formula & system & theory & remark & max. Xe depth relative to the highest host atom (positive below, negative above) [Å] \\
\hline
clean Si(100) surface with the p(2×2) buckled-dimer reconstruction & one impact of a neutral 25 eV Xe atom, incident along the normal, aimed at a point 0.1 Å from the highest Si atom, on a line that passes 0.10 Å from Si at the top and 1.82 Å from Si 1.4 Å below the top, slab at 0 K & r2SCAN molecular dynamics & the slab is thin for this impact; one trajectory, not a mean & 2.11 \\